Simulation summary

Within r²SCAN, La3Rh2Al9 (space group Immm) is found to have a G-modulus of 58.6 GPa, a modulus of elasticity in tension of 144 GPa, a Poisson's ratio ν of 0.23, a calculated density of 5.13 g/cc, a bulk modulus B of 86.0 GPa and an elastic anisotropy (universal index) of 0.43. C20H20CoN2O8 (space group P-1) was studied in r²SCAN+rVV10, where its G-modulus equals 10.3 GPa, its modulus of elasticity in tension equals 27.1 GPa, its Poisson's ratio ν equals 0.31, its calculated density equals 1.78 g/cc, its bulk modulus B equals 20.4 GPa and its elastic anisotropy (universal index) equals 6.3. MgPd5Se (space group P4/mmm) was studied in r²SCAN, where its G-modulus equals 50.0 GPa, its modulus of elasticity in tension equals 134 GPa, its Poisson's ratio ν equals 0.34, its calculated density equals 9.44 g/cc, its bulk modulus B equals 140 GPa and its elastic anisotropy (universal index) equals 0.38. Mn4Pd5Ag (space group Pmmm) was studied in r²SCAN, where its G-modulus equals 63.1 GPa, its modulus of elasticity in tension equals 165 GPa, its Poisson's ratio ν equals 0.30, its calculated density equals 9.51 g/cc, its bulk modulus B equals 140 GPa and its elastic anisotropy (universal index) equals 1.1.